a-InGaZnO4 (cooling rate 3 K/ps), O atom (bonded to 2 Ga and 2 Zn at 1.91 to 2.19 Å), quenched structure 3, no defects; HSE06 on r2SCAN geometries (remark: such values missed their lab check; a learned potential made the glass); quadrupole coupling C_Q of ¹⁷O -3.37 MHz